MoO2Cl2 adsorbed on a full inhibitor layer of (dimethylamino)trimethylsilane (bound by SiMe3(NMe2) → SiC3H9* + C2H6N*; 1.1 per nm²), less one molecule per cell, on (2×2)-O/Ru(0001) with 1/4 ML of O at hcp sites (1.76 nm² cell) was studied in r2SCAN+rVV10, where its minimum interatomic distance between Cl of the adsorbed molecule and Ru of the substrate surface equals 2.44 Å, its minimum interatomic distance between Mo of the adsorbed molecule and Ru of the substrate surface equals 2.75 Å, its minimum interatomic distance between Mo of the adsorbed molecule and O of the substrate surface equals 2.00 Å, its z(Mo, precursor) − z(top heavy atom, undisturbed layer) equals -1.2 Å and its net Bader charge on the adsorbed molecule equals -0.58 e.